Computed values

| Compound | Space group | Method | Remark | Mixing energy relative to Pb2ZrTiO6 and Sn2ZrTiO6 in the P4mm structure [meV atom⁻¹] |
|---|---|---|---|---|
| SnPbZrTiO6 | Pmm2 | DFT-LDA | doubtful: it includes the strain energy of another functional's geometry | -0.267 |